DFT results

At the PBEsol level, LaNd₂SnO (#123) ((001) in-plane biaxial strain of +1%) shows a (001) out-of-plane strain of -0.592 %. According to HSE06, K2NiF4-type Ca₂GeO₄ (#139) ((001) in-plane biaxial strain of +0.75%) has a (001) out-of-plane strain of -0.518 %. According to PBEsol, GdMn2Si2 (I4/mmm) (-0.8% biaxial strain in the (001) plane) has a (001) out-of-plane strain of 0.654 %. At the PBEsol level, Fe2B (I4/mcm) (-2.4% biaxial strain in the (001) plane) shows a (001) out-of-plane strain of 1.725 %. At the HSE06+D3 level, C13H12N2O2 (P-1) (+2.4% biaxial strain in the (001) plane) shows a (001) out-of-plane strain of -2.228 %. At the HSE06 level, LaAsO4 (I41/amd) (-2% biaxial strain in the (001) plane) shows a (001) out-of-plane strain of 1.321 %. According to r2SCAN, Sc₄Hf₂TlIn (#123) ((001) in-plane biaxial strain of +0.75%) has a (001) out-of-plane strain of -1.087 %. According to r2SCAN, ZrAl3-type Pd3In (I4/mmm) (-1% biaxial strain in the (001) plane) has a (001) out-of-plane strain of 1.500 %. According to r2SCAN, Mg3Y4Ga (P4/mmm) (+4.5% biaxial strain in the (001) plane) has a (001) out-of-plane strain of -4.758 %. According to r2SCAN, TaFeGa₅ (#123) ((001) in-plane biaxial strain of -1.5%) has a (001) out-of-plane strain of 1.508 %. According to r2SCAN, Ta₄VMn₅ (#123) ((001) in-plane biaxial strain of +1%) has a (001) out-of-plane strain of -0.492 %. According to r2SCAN, W₃MoCu₂Al₁₀ (#123) ((001) in-plane biaxial strain of +1%) has a (001) out-of-plane strain of -0.445 %. At the r2SCAN level, TiCo₂Sn (#123) ((001) in-plane biaxial strain of -0.5%) shows a (001) out-of-plane strain of 0.387 %. According to r2SCAN, WGe₂ (#139) ((001) in-plane biaxial strain of +2.4%) has a (001) out-of-plane strain of -0.965 %. According to r2SCAN, Ta2NbMo3 (I4/mmm) (-0.75% biaxial strain in the (001) plane) has a (001) out-of-plane strain of 0.604 %. At the r2SCAN level, Hf₂Ti₂IrCu (#123) ((001) in-plane biaxial strain of -2.4%) shows a (001) out-of-plane strain of 2.916 %. According to HSE06, CuAgB2Se4 (I-4) (+1% biaxial strain in the (001) plane) has a (001) out-of-plane strain of -1.312 %. According to r2SCAN, Cd₄ZnS₅ (#119) ((001) in-plane biaxial strain of -0.8%) has a (001) out-of-plane strain of 1.106 %. At the r2SCAN level, Ag₂Bi₂ZrO₄Se₂ (#139) ((001) in-plane biaxial strain of -0.75%) shows a (001) out-of-plane strain of 0.585 %. According to PBEsol, CoPd4Ni2Cu (P4mm) (+2% biaxial strain in the (001) plane) has a (001) out-of-plane strain of -2.864 %. At the HSE06 level, LiCd₂GaS₄ (#82) ((001) in-plane biaxial strain of +4.5%) shows a (001) out-of-plane strain of -5.918 %. At the PBEsol level, Ir₅CoAl₄ (#123) ((001) in-plane biaxial strain of +0.5%) shows a (001) out-of-plane strain of -0.575 %. According to r2SCAN, PtPd₅As (#123) ((001) in-plane biaxial strain of +0.75%) has a (001) out-of-plane strain of -0.911 %. At the HSE06 level, hafnon (HfSiO₄) ((001) in-plane biaxial strain of -0.5%) shows a (001) out-of-plane strain of 0.314 %.